First-principles data

* orthorhombic AgCu₂O₄ in Imma, under biaxial strain of -1.5% in the (010) plane: r²SCAN (remark: doubtful: two programs disagree under PBEsol) a-axis lattice constant 5.897 Å
* cubic K2SnCl6 in Fm-3m: HSE06@PBE theoretical E_g (direct) 3.780 eV
* ScCo in Cmcm, on the lattice of YCo: GGA-PBEsol (remark: doubtful) mean Fermi velocity ⟨v_F⟩ 1.867 10⁵ m/s
* orthorhombic AsB₄BiSb₂ in Amm2, under biaxial strain of +0.8% in the (001) plane: LDA median energy of optical transitions 4.440 eV
* trigonal Ir₂Ni in P-3m1: r2SCAN+rVV10 density of states N(E) averaged over approximately E_F ± 0.2 eV 1.157 states/eV per atom, mean Fermi velocity ⟨v_F⟩ 4.341 10⁵ m/s
* CsRbAgBi in Amm2: GGA-PBEsol hole eff. mass (directional harmonic avg.) 3.339 m_0, modulus of rigidity (Hill average) 5.51 GPa, E_VRH 14.66 GPa, energy per atom referenced to the P21/m structure 7.16 meV atom⁻¹, Poisson's ratio (Hill) 0.329
* orthorhombic Hg₂MgTe₃ in Imm2: r²SCAN cell volume per atom 34.9 A^3/atom
* monoclinic Mo₃W in P2₁/m: LDA (remark: doubtful: it includes the strain energy of another functional's geometry) enthalpy of formation 0.38 eV atom⁻¹